Computed values

| formula | symmetry | case | method | remark | result | measured |
|---|---|---|---|---|---|---|
| SrHCl | #129 | - | DFT (PBE) | - | maximum phonon frequency at Γ (simulation cell) 938.8 cm^-1 | - |
| Au2PdIn | #123 | - | PET-MAD-S 1.6 (machine-learned potential) | - | volume per atom 18 Å3/atom | - |
| YCo2Au2As2 | Pm | - | DFT (PBEsol) | - | density of states N(E) averaged over approximately E_F ± 0.4 eV 0.734 states/eV per atom; electron spin polarization in an energy window around E_F -3.87 % | - |
| WTe2 | - | neutral tellurium vacancy defect (Vac_Te) in a sheet, supercell of 36 atoms | hybrid DFT (HSE06) | - | computed maximum gap around the Fermi energy 1.490 eV; computed gap between the highest occupied and lowest unoccupied levels 1.490 eV | - |
| ordered Ge1.5Sn1.5N4 | #5 | - | DFT (PBE) | - | volume per atom 13 Å3/atom | - |
| 2H-ZnSe | - | (10-10) surface plane, 3.5-Å-thick slab | DFT (PBEsol) | - | electron affinity χ 3.4 eV | ZnSe (F-43m): electron affinity = 4.09 eV (300 K) |
| In3PAsSb | Cm | - | PET-MAD-S 1.6 (machine-learned potential) | - | heat of formation -0.3 eV/atom | - |
| CdZn4S4Te | R3m | - | DFT (PBE) | - | heat of formation -0.6 eV/atom | - |
| ordered InP0.8As0.2 | #8 | neutral phosphorus vacancy defect (Vac_P) (site 2 of 4), supercell of 30 atoms | SCAN | doubtful | net spin magnetic moment per cell 0.333 Bohr magnetons; maximum spin magnetic moment on a single atom 0.034 Bohr magnetons | - |
| ordered BeSe0.25S0.75 | #215 | - | DFT (PBE) | - | computed band gap 2.7 eV | - |
| YSc2AlN4 | #8 | - | HSEsol | - | computed band gap 1.4 eV | - |
| Zn4Te3Se | Amm2 | - | DFT (PBEsol) | - | bulk modulus 53 GPa | - |
| PdFe | R-3m | - | DFT (PBE) | - | length of lattice vector a 2.723 angstrom; c-axis length 13.06 angstrom; calculated density 9.640 g cm⁻³; mean nearest-neighbour distance 2.685 angstrom; separation of the closest pair of atoms 2.685 angstrom | - |
| KLiTaNbO6 | F-43m | - | DFT (PBEsol) | - | heat of formation -2.6 eV/atom | - |
| ordered In0.5Ga0.5Se | #160 | ultrathin sheet, layer count 1 | revPBE+D3(BJ) | - | energy of cleavage 0.5 J/m² | - |
| Hg4ZnTe5 | Imm2 | - | DFT (LDA) | doubtful | heat of formation -0.2 eV/atom | - |
| ThB6 | #221 | substitutional hafnium impurity at the thorium site (Hf_Th), on 1 of 4 sublattice sites | DFT (r2SCAN) | - | length of lattice vector a 4.109 angstrom; mean distance between the dopant and its 24 nearest neighbours 3.090 angstrom; volume change per atom 0.048 % | - |
| BiSc3Se2Te3S | - | neutral scandium vacancy defect (Vac_Sc) (next to 3 Se and 3 Te) in a sheet, supercell of 20 atoms | DFT (LDA) | doubtful: the cell, or its vacuum, may be too small for this result | net spin magnetic moment per cell 0.000 Bohr magnetons; maximum spin magnetic moment on a single atom 0.000 Bohr magnetons | - |
| ordered NiGe0.5Si0.5 | #26 | (010) surface plane, 11.2-Å-thick slab | DFT (PBEsol) | - | surface formation energy 2.3 J/m² | - |
| ZrCuSiAs | #129 | - | DFT (PBE) | - | density of states N(E) averaged over approximately E_F ± 0.4 eV 0.186 states/eV per atom | - |
| In2Al2N3As | Cm | (010) surface, 7.0 Å film | DFT (PBEsol) | - | electron affinity χ 4.3 eV | - |
| D023-ZrGa3 | I4/mmm | (100) surface, 10.0 Å film | DFT (PBE) | - | density of states N(E) averaged over approximately E_F ± 0.2 eV 0.404 states/eV per atom | - |
| Y2AlSi2 | Immm | (100) surface, 8.1 Å film | DFT (PBE) | doubtful: it includes the strain energy of another functional's geometry | surface formation energy 1.4 J/m² | - |
| HgIn | - | slab cut parallel to the (11-20) plane, thickness ≈ 7 Å, Ag substituted for the outermost Hg | DFT (PBE) | - | mean nearest-neighbour distance 2.905 angstrom; vertical height h between the lowest and highest atoms 5.079 angstrom; d_NN between a substituted site and the rest of the film 2.809 angstrom | - |
| Ta2NbWMo2 | #35 | substitutional hafnium impurity at the niobium site (Hf_Nb), on 1 of 4 sublattice sites | DFT (r2SCAN) | - | length of lattice vector a 3.223 angstrom; unit-cell edge length b 4.656 angstrom; c-axis length 13.46 angstrom; mean distance between the dopant and its 8 nearest neighbours 2.822 angstrom; volume change per atom 0.683 % | - |
| MoVSSe3 | P3m1 | P substituting for Se (site 1 of 3), under -1% of biaxial strain in the (0001) plane, 16.7% P | PBE+D3(BJ) | - | mean distance between the dopant and its 3 nearest neighbours 2.278 angstrom; volume change per atom -5.193 % | - |
| ordered ScHf2.5Zr0.5N | #38 | - | DFT (PBEsol) | - | mean bond length at the Hf site for 2-fold coordination 2.205 angstrom | - |
| NbP | I41md | (110) surface, 5.9 Å film | DFT (PBE) | - | work function 3.8 eV | - |
| PtNiSi2 | P4mm | (110) surface, 4.6 Å film | DFT (LDA) | doubtful: it includes the strain energy of another functional's geometry | surface formation energy 1.1 J/m² | - |
| GdCoNi4 | Cmmm | - | WC | - | magnetic moment 1.6 μ_B/atom | - |
| GeIBr | - | sheet | DFT (r2SCAN) | - | IP 6.1 eV | - |
| orthorhombic PtSi | #62 | (100) surface plane, 8.5-Å-thick slab | DFT (PBE) | - | surface formation energy 1.5 J/m² | - |